DFT results

rev-vdW-DF2 gives the reaction Al(N(CH3)2)2(Cp)* → Al(N(CH3)2)(Cp)* + N(CH3)2* on Al/Co-terminated CoAl(110) (remark: this method missed its lab check) an energy of the transition state relative to the gas-phase reactant of -2.76 eV.
ωB97M-V//ωB97X-D3(BJ) predicts that the reactant complex of the gas-phase protolysis Ga(C2H5)3 + HCOOH → Ga(C2H5)2(HCOO) + C2H6 (singlet) (remark: not checked against measurements) has an enthalpy at 298 K relative to the separated reactants of -52.2 kJ/mol.